Computed values

HSE06 gives Cu on Ga's site in wurtzite GaN (P63mc) (charge 0, spin 1, about Cs symmetry, nucleus: Ga with 4 N at 1.94 to 1.96 Å, 3.23 Å from the atom with the most spin) (remark: the isotropic part lacks core polarization) an isotropic ⁶⁹Ga hyperfine coupling a of -20.2 MHz and an axial ⁶⁹Ga hyperfine coupling b (A∥ = a + 2b) of 1.17 MHz.